DFT results

Formula; Space group; Case; Method; Photoluminescence (PL) emission energy of divalent manganese from r2SCAN with a Hubbard U correction [eV]
Mg2CdS3; P-3m1, trigonal; ion: Mn2+, site: Cd; r2SCAN+U, scaled to measurement; 1.85
BaZnOS; Cmcm, orthorhombic; -; r2SCAN+U, scaled to measurement; 1.98
YMgGaO4; Pnma, orthorhombic; ion: Mn2+; r2SCAN+U, scaled to measurement; 1.64